| Formula | System | Method | Remark | log₁₀ of the net reaction rate per surface site (s⁻¹) at 150 °C, side reactions ignored | log₁₀ of the net reaction rate per surface site (s⁻¹) at 250 °C, side reactions ignored | log₁₀ of the net reaction rate per surface site (s⁻¹) at 350 °C, side reactions ignored |
|---|---|---|---|---|---|---|
| amorphous Si3N4 with 4.3 NH2 and 4.3 NH per 100 Å² of surface | reaction Mo(CO)6 → MoC6O6(NH2)* (in which the surface's Si-N bond parts, with what it took from the surface in brackets) at a full inhibitor layer of butyltrihydroxysilane (bound by Si(nBu)(OH)3 + NH2* → SiC4H11O3* + NH3; 3.4 per nm²), less one molecule per cell,, 1.16 nm² surface unit cell, gas-phase pressure of 10 Pa | transition-state theory on rev-vdW-DF2//r2SCAN+rVV10 | not checked against measurements; its edge-sharing tetrahedra may be unusually reactive; one patch of a glass that a learned potential made; the product can fall back, so it assumes a further step that takes 1 s; the reference layer relaxed to a lower form; the slab has a lower form; with estimated vibrations | -19.9 | -18.7 | -17.8 |
| a-SiO2 (4.1 OH/nm²) | reaction [CHO2]* + Ru(tmm)(CO)3 → [CHO2]Ru(tmm)(CO)2* + CO (Ru(tmm)(CO)3 = tricarbonyl(trimethylenemethane)ruthenium) at a full inhibitor layer of HCOOH (bound by HCOOH + OH* → CHO2* + H2O; 4.1 per nm²), less one molecule per cell,, 1.45 nm² surface unit cell, gas-phase pressure of 10 Pa | transition-state theory on rev-vdW-DF2//r2SCAN+rVV10 | not checked against measurements; an unconfirmed saddle; one patch of a glass that a learned potential made; the slab has a lower form; with estimated vibrations | -17.2 | -14.2 | -12.2 |